DFT results

α-cristobalite SiO2 (101) slab, NH2 coverage 4.9 nm⁻², etch step (*O)3Si(NH2) + HF(g) + H2O(g) → (*O)2SiF(NH2) + *OH + H2O(g) (HF breaking the Si-O back bond, with H2O as the proton's relay), 1.63 nm² supercell by transition-state theory on RPBE//r²SCAN+rVV10 (remark: r2SCAN+rVV10 missed its lab check on barriers; a lower path may exist; the products lie above the transition state; the surface is metastable, as it has a lower form) -> log₁₀ of the surface reaction rate constant k (s⁻¹) from the adsorbed state at 25 °C -15.7, log₁₀ of the surface reaction rate constant k (s⁻¹) from the adsorbed state at 250 °C -4.0, log₁₀ of the surface reaction rate constant k (s⁻¹) from the adsorbed state at 600 °C 2.3
otherwise H-terminated Si(001)-(2×1) with nonrebonded SB steps, reaction BH2* + H* → BH* + H2(g) (elimination from an adsorbed fragment; the group's H leaves with the other site's H) at two neighbouring atoms of a step's edge (Si-BH2 and Si-H), surface cell area 4.73 nm² by transition-state theory on r²SCAN+rVV10 (remark: not checked against measurements; a spin crossing wasn't calculated) -> log10 of the rate constant in s⁻¹ at 400 °C -5.6, log10 of the rate constant in s⁻¹ at 600 °C -1.3, log10 of the rate constant in s⁻¹ at 800 °C 1.4, log10 of the rate constant in s⁻¹ at 1000 °C 3.3
hydroxylated α-Al2O3(0001) with 15.3 bridging OH/nm², reaction O-SiMe3* + [AlMe2(OiPr)]2 → O-Al2Me3(OiPr)2* + SiMe4 (inhibitor's displacement; following O-H* + SiMe3(NMe2) → O-SiMe3* + HNMe2; the grafted Si is bonded to one O of the surface), surface cell area 1.37 nm² by transition-state theory on r²SCAN+rVV10 (remark: not checked against measurements) -> log10 k (s⁻¹) for barrier crossing from the adsorbed state, 100 °C -40.2, log10 k (s⁻¹) for barrier crossing from the adsorbed state, 200 °C -29.1, log10 k (s⁻¹) for barrier crossing from the adsorbed state, 300 °C -21.8, log10 k (s⁻¹) for barrier crossing from the adsorbed state, 400 °C -16.7
otherwise H-terminated Ge(001)-(2×1), reaction CH3* + H* → CH4(g) (recombinative desorption) at facing atoms of two dimer rows (Ge-CH3 and Ge-H), surface cell area 2.56 nm² by transition-state theory on rev-vdW-DF2//r²SCAN+rVV10 (remark: r2SCAN+rVV10 missed its lab check on barriers) -> log10 of the rate constant in s⁻¹ at 300 °C -3.8, log10 of the rate constant in s⁻¹ at 400 °C -1.3, log10 of the rate constant in s⁻¹ at 500 °C 0.6
(0001) surface of β-Si3N4 covered with NH2 (6.0 nm⁻²) and NH (6.0 nm⁻²), reaction N-H* + N-Si(NH2)3* → (N)2Si(NH2)2* + NH3 (condensation; following N-H* + SiCl4 → N-SiCl3* + HCl and then N-SiCl3* + NH3 → N-SiCl2(NH2)* + HCl and then N-SiCl2(NH2)* + NH3 → N-SiCl(NH2)2* + HCl and then N-SiCl(NH2)2* + NH3 → N-Si(NH2)3* + HCl; the grafted Si is bonded to one NH of the surface), 1.50 nm² surface cell by transition-state theory on HSE06-D3(BJ)//r²SCAN+rVV10 (remark: not checked against measurements; a higher saddle may lie on the way) -> log₁₀(k/s⁻¹) for barrier crossing at 100 °C -16.3, log₁₀(k/s⁻¹) for barrier crossing at 200 °C -10.4, log₁₀(k/s⁻¹) for barrier crossing at 300 °C -6.6, log₁₀(k/s⁻¹) for barrier crossing at 400 °C -3.9
hydroxylated monoclinic HfO2 (-111) with terminal and bridging OH densities of 2.3 and 2.3 nm⁻² respectively, reaction O-H* + O-SiH2(NEt2)* → (O)2SiH2* + HNEt2 (later ligand exchange; following O-H* + SiH2(NEt2)2 → O-SiH2(NEt2)* + HNEt2; the grafted Si is bonded to one O of the surface), 1.31 nm² surface cell by transition-state theory on rev-vdW-DF2//r²SCAN+rVV10 (remark: r2SCAN+rVV10 missed its lab check on barriers; other bonds change too; the products lie above the transition state) -> log₁₀(k/s⁻¹) for barrier crossing at 100 °C 5.1, log₁₀(k/s⁻¹) for barrier crossing at 200 °C 6.8, log₁₀(k/s⁻¹) for barrier crossing at 300 °C 7.8, log₁₀(k/s⁻¹) for barrier crossing at 400 °C 8.6